DFT results

Au3Rb3Cl8 (No. 15)
functional: r2SCAN+rVV10
NN Au–Cl separation: 2.30 Å
NN Rb–Cl separation: 3.23 Å

AlZnPd2Ca2 (No. 72)
functional: DFT-r2SCAN
ε_2^inter(0.5 eV): 83
ε_2^inter(0.75 eV): 52
ε_2^inter(1 eV): 35
ε_2^inter(1.25 eV): 22
ε_2^inter(1.5 eV): 15
ε_2^inter(2 eV): 13